DFT results

A neutral arsenic vacancy defect (Vac_{As}) (site 2 of 2) in Ga₂Al₂PAs₃ (Pmm2) (32-atom simulation cell) was studied in r2SCAN meta-GGA, where its mean outward displacement of first-shell atoms from the defect site equals -0.200 angstrom and its displacement d_max of the most displaced host atom equals 0.334 angstrom.
A neutral iron vacancy defect (Vac_{Fe}) in ZrFeGa₅ (P4/mmm) (28-atom simulation cell) was studied in r2SCAN meta-GGA, where its mean outward displacement of first-shell atoms from the defect site equals -0.034 angstrom and its displacement d_max of the most displaced host atom equals 0.040 angstrom.
Within r2SCAN meta-GGA, neutral antisite titanium on the zinc sublattice (Ti_{Zn}) in Ti₂NbZn (I4/mmm) (36-atom simulation cell) is found to have a mean outward displacement of first-shell atoms from the defect site of 0.021 angstrom and a displacement d_max of the most displaced host atom of 0.052 angstrom.
Neutral antisite zirconium on the titanium sublattice (Zr_{Ti}) (site 3 of 5) in Zr₂Ti₆Si₇Ge (Cm) (32-atom simulation cell) was studied in r2SCAN meta-GGA, where its mean outward displacement of first-shell atoms from the defect site equals 0.052 angstrom and its displacement d_max of the most displaced host atom equals 0.078 angstrom.
Within r2SCAN meta-GGA, a neutral magnesium vacancy defect (Vac_{Mg}) (next to 12 Mg) in Mg₁₄ZnGa (P-6m2) (48-atom simulation cell) is found to have a mean outward displacement of first-shell atoms from the defect site of -0.038 angstrom and a displacement d_max of the most displaced host atom of 0.047 angstrom.
A neutral tellurium vacancy defect (Vac_{Te}) (site 4 of 7) in Zn₈STe₇ (R3m) (48-atom simulation cell) was studied in HSE06 hybrid DFT (remark: doubtful: the cells may differ in a second way, such as a distortion that only some of them made, so their differences needn't come from the stated change), where its mean outward displacement of first-shell atoms from the defect site equals -0.365 angstrom and its displacement d_max of the most displaced host atom equals 0.828 angstrom.
A neutral Si vacancy (site 7 of 7) in GeSi7 (Pmn21) (32-atom cell) was studied in r2SCAN meta-GGA, where its mean outward displacement of first-shell atoms from the defect site equals -0.544 angstrom and its displacement d_max of the most displaced host atom equals 1.830 angstrom.
A neutral barium vacancy defect (Vac_{Ba}) (next to 4 Pd and 8 Sn) in Ba₂PdSn₃ (Fmmm) (24-atom simulation cell) was studied in r2SCAN meta-GGA, where its mean outward displacement of first-shell atoms from the defect site equals -0.001 angstrom and its displacement d_max of the most displaced host atom equals 0.137 angstrom.
Within r2SCAN meta-GGA, a neutral sulfur vacancy defect (Vac_{S}) (next to 1 Cd and 3 Zn) in Cd₂ZnSSe₂ (P3m1) (36-atom simulation cell) is found to have a mean outward displacement of first-shell atoms from the defect site of 0.114 angstrom and a displacement d_max of the most displaced host atom of 0.820 angstrom.
A neutral Au vacancy (site 2 of 3) in Au5Ag (P4/mmm) (24-atom cell) was studied in r2SCAN meta-GGA, where its mean outward displacement of first-shell atoms from the defect site equals -0.044 angstrom and its displacement d_max of the most displaced host atom equals 0.071 angstrom.
Neutral antisite sulfur on the tellurium sublattice (S_{Te}) (site 1 of 2) in Sn₄AsTe₂S (P2/m) (32-atom simulation cell) was studied in r2SCAN meta-GGA, where its mean outward displacement of first-shell atoms from the defect site equals -0.153 angstrom and its displacement d_max of the most displaced host atom equals 0.299 angstrom.
A neutral Rh-on-Ir antisite in NbIr2Rh (P4/mmm) (32-atom cell) was studied in r2SCAN meta-GGA, where its mean outward displacement of first-shell atoms from the defect site equals 0.000 angstrom and its displacement d_max of the most displaced host atom equals 0.006 angstrom.